DFT results

With HISS, we obtain for N-on-O substitutional defect near the amorphous SiO2/amorphous InGaZnO4 heterointerface (z = 6.5 Å into a-InGaZnO4 (z = 0 at interface 1), bonding neighbors: 1 Ga, 1 In, 1 Zn) (remark: one site in one model; a metastable level in HSE06; the glass itself may hold the carrier; includes a wider rearrangement of the stack; not converged with the cell's size; an unsure charge correction; the same calculation in HSE06 missed its lab check) a trap energy ET − EV for the +4/+3 transition, with respect to the a-InGaZnO4 valence band of 3.45 eV and a trap energy ET − EV for the +3/+2 transition, with respect to the a-InGaZnO4 valence band of 2.87 eV.